At the HSE06@PBE level, a sheet of InGaSSe (-0.75% equibiaxial in-plane strain) shows a theoretical electronic band gap of 2.53 eV.